Simulation summary

compound & system & method & minimum non-bonding separation of adsorbate F from surface Sn [Å] & largest change in fluorine-nitrogen bond length on adsorption [Å] \\
\hline
NF3 adsorption on fluorinated rutile-phase SnO2(110) (4.7 F_t and 4.7 F_br per nm²) & non-dissociative adsorption, θ = 0.78 nm⁻² & r2SCAN+rVV10 & 3.54 & 0.007 \\